{"formula": "zinc-blende GaAs", "sg": "F-43m", "case": "Ga on As's site next to a vacancy of As, charge 0, spin 1/2, about C1 symmetry, nucleus: As with 4 Ga at 2.40 to 2.51 Å, 3.8 Å from the atom with the most spin", "xc": "PBEsol on HSE06 geometries", "eQV_zz/h at the ⁷⁵As nucleus [MHz]": -31.2, "Voronoi spin population of the atom [electrons]": 0.053}